Simulation summary

With r2SCAN+rVV10, we obtain for TlSbP2Se6 in P2_1, monoclinic a density ρ of 5.29 g/cm^3, an energy above the lowest-energy combination of other phases of -18 meV per atom and a cohesive energy (E_coh) of 3.11 eV/atom.

Calculations on GdH2Cl in R-3m, rhombohedral with r2SCAN+rVV10 yield a density ρ of 5.45 g/cm^3, an energy above the lowest-energy combination of other phases of -21 meV per atom and a cohesive energy (E_coh) of 3.98 eV/atom.

With DFT-r2SCAN, we obtain for Mn5Fe2 in C2/c a density ρ of 6.88 g/cm^3, an energy above the lowest-energy combination of other phases of 81 meV per atom, a cohesive energy (E_coh) of 3.56 eV/atom and a total density of states (TDOS) at EF of 0.54 per eV per atom.

Calculations on chalcopyrite MgSnSb2 with r2SCAN+rVV10 yield a density ρ of 4.68 g/cm^3, an energy above the lowest-energy combination of other phases of 22 meV per atom and a cohesive energy (E_coh) of 2.91 eV/atom.

Calculations on RhCu3 in I4/mmm, tetragonal with DFT-r2SCAN yield a density ρ of 10.00 g/cm^3, an energy above the lowest-energy combination of other phases of 40 meV per atom and a total density of states (TDOS) at EF of 0.51 per eV per atom.

Calculations on RbNdTe4 in P4/nbm, tetragonal with HSE06+D3 yield a density ρ of 5.99 g/cm^3 and an energy above the lowest-energy combination of other phases of 0 meV per atom.

Calculations on Mo4Cr in I4/m with DFT-r2SCAN yield a density ρ of 9.64 g/cm^3, an energy above the lowest-energy combination of other phases of 97 meV per atom, a cohesive energy (E_coh) of 5.10 eV/atom and a total density of states (TDOS) at EF of 0.40 per eV per atom.

Calculations on Mg2RuGa in Fm-3m, cubic with DFT-r2SCAN yield a density ρ of 5.78 g/cm^3, an energy above the lowest-energy combination of other phases of 211 meV per atom, a cohesive energy (E_coh) of 3.16 eV/atom and a total density of states (TDOS) at EF of 0.45 per eV per atom.

With r2SCAN+rVV10, we obtain for Y4InSe6 in Cmcm, orthorhombic a density ρ of 5.31 g/cm^3, an energy above the lowest-energy combination of other phases of 117 meV per atom, a cohesive energy (E_coh) of 5.17 eV/atom and a total density of states (TDOS) at EF of 0.22 per eV per atom.

With DFT-r2SCAN, we obtain for Ca23Hf4GeO32 in Cm, monoclinic a density ρ of 4.24 g/cm^3, an energy above the lowest-energy combination of other phases of 47 meV per atom and a cohesive energy (E_coh) of 6.07 eV/atom.

With r2SCAN+rVV10, we obtain for CdTe2 in Pa-3, cubic a density ρ of 6.62 g/cm^3, an energy above the lowest-energy combination of other phases of 39 meV per atom and a cohesive energy (E_coh) of 2.42 eV/atom.

Calculations on ordered ZnTe0.25Se0.75 in R3m, rhombohedral with r2SCAN+rVV10 yield a density ρ of 5.45 g/cm^3, an energy above the lowest-energy combination of other phases of 23 meV per atom and a cohesive energy (E_coh) of 2.88 eV/atom.

With DFT-r2SCAN, we obtain for Ru5In2Ga9 in I4/mmm, tetragonal a density ρ of 8.95 g/cm^3, an energy above the lowest-energy combination of other phases of 227 meV per atom, a cohesive energy (E_coh) of 4.04 eV/atom and a total density of states (TDOS) at EF of 0.24 per eV per atom.

Calculations on Ag4Ir3V(SO4)8 in P-1, triclinic with r2SCANh yield a density ρ of 5.02 g/cm^3 and an energy above the lowest-energy combination of other phases of 0 meV per atom.

Calculations on Ba7La16Cu4CoPt4O40 in P1, triclinic with r2SCAN+U yield a density ρ of 7.29 g/cm^3 and an energy above the lowest-energy combination of other phases of 38 meV per atom.

With r2SCAN+rVV10, we obtain for Co3Ga2Ge2 in Immm, orthorhombic a density ρ of 8.51 g/cm^3, an energy above the lowest-energy combination of other phases of 52 meV per atom, a cohesive energy (E_coh) of 4.28 eV/atom and a total density of states (TDOS) at EF of 0.38 per eV per atom.

With DFT-r2SCAN, we obtain for MgTiAu2 in Fm-3m, cubic a density ρ of 11.30 g/cm^3, an energy above the lowest-energy combination of other phases of 42 meV per atom, a cohesive energy (E_coh) of 3.81 eV/atom and a total density of states (TDOS) at EF of 0.62 per eV per atom.

With r2SCAN+U, we obtain for NiSn(BO3)2 in P2/c, monoclinic a density ρ of 5.14 g/cm^3 and an energy above the lowest-energy combination of other phases of 30 meV per atom.

With DFT-PBEsol, we obtain for SrCaCrNbO6 in Pc, monoclinic a density ρ of 5.26 g/cm^3 and an energy above the lowest-energy combination of other phases of 12 meV per atom.

Calculations on Na2In2GeSe6 in Cc, monoclinic with DFT-r2SCAN yield a density ρ of 4.24 g/cm^3, an energy above the lowest-energy combination of other phases of -24 meV per atom and a cohesive energy (E_coh) of 3.21 eV/atom. When it is measured, the density is 4.38 g/cm³ (monoclinic, calculated from X-ray cell).

With r2SCAN+rVV10, we obtain for ordered HgTe0.75Se0.25 in Pmn2_1, orthorhombic a density ρ of 7.89 g/cm^3, an energy above the lowest-energy combination of other phases of 16 meV per atom, a cohesive energy (E_coh) of 1.82 eV/atom and a total density of states (TDOS) at EF of 0.00 per eV per atom.

Calculations on aluminum arsenate (AlAsO4) in P3_121, trigonal with r2SCAN+rVV10 yield a density ρ of 3.45 g/cm^3, an energy above the lowest-energy combination of other phases of 35 meV per atom and a cohesive energy (E_coh) of 5.24 eV/atom. In the lab, AlAsO4 (P3121) shows a density of 3.25 g/cm³.

Calculations on NaScS2 in R-3m, rhombohedral with DFT-r2SCAN yield a density ρ of 2.74 g/cm^3, an energy above the lowest-energy combination of other phases of -169 meV per atom and a cohesive energy (E_coh) of 4.77 eV/atom.

Calculations on La4ReSi5O18 in P1, triclinic with DFT-r2SCAN yield a density ρ of 4.65 g/cm^3, an energy above the lowest-energy combination of other phases of 141 meV per atom and a cohesive energy (E_coh) of 6.59 eV/atom.

Calculations on K3Au3I8 in C2/c, monoclinic with r2SCAN+rVV10 yield a density ρ of 5.49 g/cm^3, an energy above the lowest-energy combination of other phases of 10 meV per atom and a cohesive energy (E_coh) of 2.61 eV/atom.

With r2SCAN+rVV10, we obtain for aluminum monotelluride (AlTe) in I4/mmm, tetragonal a density ρ of 5.17 g/cm^3, an energy above the lowest-energy combination of other phases of 187 meV per atom, a cohesive energy (E_coh) of 3.38 eV/atom and a total density of states (TDOS) at EF of 0.08 per eV per atom.

Calculations on Dy2AuBi4 in P-4m2, tetragonal with r2SCAN+rVV10 yield a density ρ of 11.49 g/cm^3, an energy above the lowest-energy combination of other phases of 57 meV per atom and a total density of states (TDOS) at EF of 0.42 per eV per atom.

Calculations on Ag2CdGeS4 in Pmn2_1, orthorhombic with DFT-r2SCAN yield a density ρ of 4.78 g/cm^3, an energy above the lowest-energy combination of other phases of -10 meV per atom and a cohesive energy (E_coh) of 3.26 eV/atom. Measurements on it find a density of 4.8334 g/cm³ (orthorhombic, Pmn2_1, X-ray density).

With DFT-r2SCAN, we obtain for Cu2SiTeS2 in Imm2, orthorhombic a density ρ of 4.77 g/cm^3 and a cohesive energy (E_coh) of 3.83 eV/atom.

Calculations on Pr2PdBi4 in P-4m2 with r2SCAN+rVV10 yield a density ρ of 9.86 g/cm^3, an energy above the lowest-energy combination of other phases of 21 meV per atom and a total density of states (TDOS) at EF of 0.46 per eV per atom.

Calculations on Sr2PdGa in R3m, rhombohedral with r2SCAN+rVV10 yield a density ρ of 4.38 g/cm^3, an energy above the lowest-energy combination of other phases of 24 meV per atom, a cohesive energy (E_coh) of 3.39 eV/atom and a total density of states (TDOS) at EF of 0.88 per eV per atom.

Calculations on In4SnBi4 in I4/m, tetragonal with r2SCAN+rVV10 yield a density ρ of 9.09 g/cm^3, an energy above the lowest-energy combination of other phases of 131 meV per atom, a cohesive energy (E_coh) of 2.60 eV/atom and a total density of states (TDOS) at EF of 0.56 per eV per atom.